Compound & Space group & Case & experimental value & Functional & K$_{0}$ [GPa] \\
\hline
In$_{2}$Al$_{2}$PAs$_{3}$ & Pmm2, No. 25 & on the lattice of In2Al2PSb3 & - & MACE-MPA-0+D3(BJ) (machine-learned potential) & 31 \\
L12 AuAg$_{3}$ & - & - & - & CHGNet 0.3.0 (machine-learned potential) & 85 \\
CoAg2Cu & P-6m2 & - & - & PET-OMat-S (machine-learned potential) & 118 \\
L12 LaPd$_{3}$ & - & - & - & r2SCAN & 120 \\
Sr2GaNbO6 & P4/mmm & - & - & SevenNet-l3i5 (machine-learned potential) & 153 \\
zincblende AlSb & - & - & bulk modulus 57 GPa (zincblende, EDXD) & PBE & 49 \\
rocksalt ZrP & - & - & - & SevenNet-0 (machine-learned potential) & 144 \\
InGaSe$_{2}$ & R3m, No. 160 & - & - & LDA & 30 \\
IrNi & P4/mmm, No. 123 & on the lattice of CoNi & - & PBEsol & 669 \\
ScGaSi2O7 & C2 & - & - & r2SCAN & 179 \\
CaSrSn2O6 & P4/mmm & - & - & PBE & 145 \\
marcasite-type RuP2 & Pnnm & - & - & PBEsol & 208 \\